Computed values

| formula | symmetry | case | theory | result |
|---|---|---|---|---|
| baddeleyite-type HfO2 | - | Ti atom occupying a Hf lattice site complexed with a Lu atom occupying a Hf lattice site, Q = +1, S = 1, ~C1 | HSE | N↑ − N↓ summed over all Hf atoms -0.06 electrons; N↑ − N↓ summed over all Lu atoms 0.00 electrons; N↑ − N↓ summed over all O atoms 2.10 electrons; N↑ − N↓ summed over all Ti atoms -0.04 electrons |
| HfSiO4 | I41/amd | Ni on Hf's site, charge -2, spin 1, about C2v symmetry | r²SCAN on HSE06 geometries | N↑ − N↓ summed over all Hf atoms 0.01 electrons; N↑ − N↓ summed over all Ni atoms 1.76 electrons; N↑ − N↓ summed over all O atoms 0.23 electrons; N↑ − N↓ summed over all Si atoms 0.01 electrons |
| ordered Hf0.5Zr0.5O2 | Pc, no. 7 | vacancy on the O sublattice complexed with an Y atom occupying a Zr lattice site, polar orthorhombic, layer-by-layer Hf/Zr ordering on (001), defect charge 0, total spin 1/2, O site (nearest neighbors: 1 Hf + 2 Zr, avg. 2.11 Å), defect point group ≈ C1 | r²SCAN on HSE06 geometries | N↑ − N↓ summed over all Hf atoms 0.26 electrons; N↑ − N↓ summed over all O atoms 0.35 electrons; N↑ − N↓ summed over all Y atoms 0.20 electrons; N↑ − N↓ summed over all Zr atoms 0.19 electrons |